First-principles data

GGA-PBE gives ordered InP0.5Sb0.5(11-20) surface [No. 156] (8.9 Å thick film) a mean nearest-neighbor separation of 2.624 Å, a film thickness measured between the outermost atomic centers of 7.719 Å and a shortest interatomic contact of 2.527 Å.